Computed values

CaGe2O5 (space group Pbam), Zn substituting for Ge (6-fold site), 1 in 8 | HSE | cell length a: 7.340 Å | unit cell dimension b: 8.324 Å | c-axis lattice parameter: 5.783 Å | average nearest-neighbor distance at the 6-coordinate dopant site: 1.999 Å | ΔV_atom/V_atom: 1.721 %
HfCo2Si2 (space group No. 139), substitutional iridium impurity at the cobalt site, 1/10 substitution | HSE | substitutional energy: -1.0 eV
Au2CsP (space group No. 63), (010) facet, 14.4-Å-thick slab | GGA-PBEsol | ionization energy: 3.4 eV
ilmenite-type MnNaCl3, (10-11) facet, 10.8-Å-thick slab | GGA-PBEsol | ionization energy: 5.2 eV
Al5Ti (space group No. 12), (010) facet, 4.3-Å-thick slab | r²SCAN | work function: 4.2 eV
NiLa3Si3 (space group No. 44) | GGA-PBEsol | volume: 23 Å³ per atom
AuYLaSi3 (space group No. 69), substitutional copper impurity at the gold site, 1/4 substitution | r²SCAN | cell length a: 8.182 Å | unit cell dimension b: 8.638 Å | c-axis lattice parameter: 14.21 Å | average nearest-neighbor distance at the 3-coordinate dopant site: 2.288 Å | ΔV_atom/V_atom: -1.233 %
Sb2SSeTe, neutral missing selenium atom in a sheet, 20 atoms per supercell | GGA-PBEsol | thickness between the outermost atoms: 6.921 Å | average outward movement of the atoms coordinating the defect site: -0.121 Å | largest host-atom relaxation distance: 0.328 Å
SnIr (space group No. 164), substitutional silicon impurity at the tin site, 1/18 substitution | GGA-PBEsol | DOS within ~0.4 eV of EF: 0.398 states/eV per atom
ordered In0.75Al0.25N (space group No. 7) | HSE | computed largest energy gap near the Fermi level: 1.499 eV | computed ε(lowest unoccupied) − ε(highest occupied): 1.499 eV
α-Fe | GGA-PBEsol | DOS within ~0.4 eV of EF: 0.940 states/eV per atom | spin polarization near the Fermi level: 35.76 % | maximum atom-resolved spin moment: 2.111 μB [experimental value: ordered moment 2.18 μB (for Fe, spin moment, 3d plus 4s, neutron diffraction)]
InS (space group R-3m), sheet, 2 layers | rVV10 | E_vac − E_CBM: 5.2 eV
Li2O (space group No. 136), (101) facet, 10.0-Å-thick slab | sX-LDA | ionization energy: 5.2 eV
ZnGaInO4 (space group No. 160), (11-20) facet, 5.0-Å-thick slab | r²SCAN (remark: doubtful: the cells may differ in a second way, such as a distortion that only some of them made, so their differences needn't come from the stated change) | ionization energy: 6.0 eV
Ga7Fe5Sc (space group No. 8), neutral scandium on the gallium site (next to 5 Fe, 5 Ga and 2 Sc), vs. pure elements, 26 atoms/cell | GGA-PBEsol | defect formation energy: 0.3 eV
Pb2Sn2GeSTe4 (space group No. 44) | DFT-LDA | volume: 29 Å³ per atom